Computed values

Formula  Symmetry  Method  Result  experiment
bct Si  I4/mmm  Tersoff (force field)  shear modulus (Hill average) 39.08 GPa; Young's modulus (Hill average) 102.3 GPa; elastic constant C11 141.0 GPa; elastic constant C12 54.95 GPa; elastic constant C13 56.51 GPa; elastic constant C33 192.3 GPa  Si (Fd-3m): shear modulus 63.7 GPa (300 K, sqrt(C44(C11-C12)/2) from single-crystal constants), Young's modulus 160 GPa (300 K, nominal value)
ZrNb2IrSi4  Pm  PET-OMat-S (machine-learned potential)  shear modulus (Hill average) 64.32 GPa; Young's modulus (Hill average) 171.4 GPa; Poisson's ratio (Hill average) 0.333; longitudinal speed of sound in a polycrystal 5.776 km/s; transverse speed of sound in a polycrystal 2.892 km/s; elastic Debye temperature 385.7 K  -